| compound | symmetry | system | method | remark | overall ΔE per removed atom [eV] |
|---|---|---|---|---|---|
| F-covered monoclinic ZrO2(-111), 18.0 F atoms/nm² | - | reaction Zr* + 4 F* + 4 CH4(g) → Zr vacancy + Zr(CH3)4(g) + 4 HF(g) at a top Zr atom (originally bonded to 6 F; already out on the surface, 6.4 Å from its lattice site), 1.33 nm² supercell with the surface rebuilt | r2SCAN+rVV10 | this method missed its lab check on which materials etch; the surface has many rebuilt forms, and lower ones may exist; the surface is metastable, as it has a lower form | 12.54 |
| fivefold-coordinated site on the α-AlF3 (01-12) surface | - | reaction Al* + 3 F* + DME(g) → Al vacancy + AlF3(DME)(g) (DME = 1,2-dimethoxyethane) at a top Al atom (originally bonded to 5 F), in-plane supercell area: 1.92 nm2 | r2SCAN+rVV10 | not checked against measurements | 3.92 |
| SrF2(111) | - | reaction Sr* + 2 F* + 2 HCOOH(g) → Sr vacancy + Sr(HCOO)2(g) + 2 HF(g) at a top Sr atom (originally bonded to 7 F), in-plane supercell area: 1.29 nm2 | r2SCAN+rVV10 | this method missed its lab check on which materials etch | 5.98 |
| β-ZrF4 (100) surface | - | reaction Zr* + 4 F* + 2 CH3CN(g) → Zr vacancy + ZrF4(CH3CN)2(g) at a top Zr atom (originally bonded to 6 F), in-plane supercell area: 1.54 nm2 | RPBE//r2SCAN+rVV10 | not checked against measurements | 0.03 |
| bulk solid MgO | Fm-3m | etch reaction MgO(s) + 2 HCl(g) + 2 THF(g) → MgCl2(THF)2(g) + H2O(g) | RPBE//r2SCAN+rVV10 | only r2SCAN+rVV10 has a lab check's verdict | -0.99 |
| bulk GaF3 | R-3c | etch reaction GaF3(s) + CO(g) → GaF3(CO)(g) | RPBE//r2SCAN+rVV10 | only r2SCAN+rVV10 has a lab check's verdict | 0.80 |
| fluorine-terminated rutile SnO2(110) at 9.3 F nm⁻² | - | reaction Sn* + 4 F* + NH3(g) → Sn vacancy + SnF3(NH2)(g) + HF(g) at a top Sn atom (originally bonded to 5 O and 1 F), in-plane supercell area: 1.29 nm2 | rev-vdW-DF2//r2SCAN+rVV10 | r2SCAN+rVV10 missed its lab check on which materials etch; sensitive to the slab's thickness | 4.96 |
| bulk MnCl2 | R-3m | etch reaction MnCl2(s) + H2O(g) → MnCl(OH)(g) + HCl(g) | rev-vdW-DF2//r2SCAN+rVV10 | only r2SCAN+rVV10 has a lab check's verdict | 2.67 |